DFT results

compound  space group  case  theory  result
RuRhCoAl₃  P3m1  (112̄0)-oriented surface, slab thickness = 8.3 Å  HSE06  density of states within about 0.2 eV of the Fermi level 0.348 states/eV per atom
Ca₂NiCu  R3m  (112̄0)-oriented surface, slab thickness = 8.1 Å  PBEsol  density of states within about 0.2 eV of the Fermi level 0.750 states/eV per atom
Ir₄Rh  R3̄m  (101̄1)-oriented surface, slab thickness = 4.7 Å  HSE06  density of states within about 0.2 eV of the Fermi level 0.860 states/eV per atom
ScAu₂Si  Cmcm  (001)-oriented surface, slab thickness = 3.5 Å  r²SCAN  density of states within about 0.2 eV of the Fermi level 0.755 states/eV per atom
Mg₃RhPt₂In₃  P6̄2m  -  HSE06  density of states within about 0.2 eV of the Fermi level 0.401 states/eV per atom
SrLaAu₃  Cmcm  -  HSEsol  density of states within about 0.2 eV of the Fermi level 0.445 states/eV per atom
Li₂Ta₃N₅  C2/m  (001)-oriented surface, slab thickness = 9.6 Å  r²SCAN  density of states within about 0.2 eV of the Fermi level 0.172 states/eV per atom
TiAu₂Al  -  film, in (110) orientation,, with a thickness of about 9 Å  r²SCAN  density of states within about 0.2 eV of the Fermi level 0.515 states/eV per atom; spin polarisation near the Fermi level 37.26 %; largest spin moment on one atom 1.178 μB